Calculated properties

Q: What does r²SCAN give for SrNiAuZn₂ (space group Cmcm) (remark: doubtful)?
A: The energy relative to the composition-weighted average of SrAu₂Zn₂ and SrNi₂Zn₂ in their I4/mmm forms is -15.01 meV atom⁻¹.